1. gas-phase negative ion formation via e⁻ + MoCl₄I → MoCl₃I⁻ + Cl: r2SCAN-D4//ωB97X-D3(BJ) (remark: not checked against measurements) 0 K thermochemical threshold energy -0.49 eV
2. amorphous InGaZnO₄ (a-InGaZnO₄), Ga atom (bonded to 5 O at 1.89 to 1.99 Å), defect-free, quenched sample 7: HSE06 on r2SCAN geometries (remark: such values missed their lab check; a learned potential made the glass) quadrupole interaction constant C_Q of the ⁷¹Ga nucleus -15.1 MHz
3. S at the coincidence interface of Ir(111) with cubic (3C) SiC(111) terminated by Si, substituting for Ir 0.7 Å from the interface plane, one solute atom per 0.77 nm², matched at 4:3 surface cells, rotated by 30°, SiC strained by 1.9% and 1.9%: DFT-r2SCAN (remark: not checked against measurements; an idealized interface, with no sites tried inside the SiC) segregation energy relative to a substitutional site in bulk Ir (negative = favorable segregation) -1.23 eV
4. pair of neutral Na and Br atoms in vacuum, lowest electronic state found, head-on collision, by centre-of-mass energy: scalar-relativistic PBE0 (remark: not checked against measurements) closest-approach distance at 1 eV 1.753 Å, closest-approach distance at 3 eV 1.666 Å, closest-approach distance at 10 eV 1.474 Å, closest-approach distance at 30 eV 1.201 Å, closest-approach distance at 100 eV 0.902 Å, closest-approach distance at 300 eV 0.682 Å